Compound	Symmetry	Case	Theory	Result
TiGeO₄	Cmmm, orthorhombic	native germanium interstitial	HSE06	ε(4+/3+) − Ev 2.59 eV; Ec − ε(4+/3+) 0.30 eV
CuBSeS	Cc, monoclinic	missing boron atom	r²SCAN with HSE06 band edges	ε(0/−) − Ev 0.30 eV; Ec − ε(0/−) 2.07 eV; ε(−/2−) − Ev 0.68 eV; Ec − ε(−/2−) 1.69 eV; ε(2−/3−) − Ev 0.89 eV; Ec − ε(2−/3−) 1.48 eV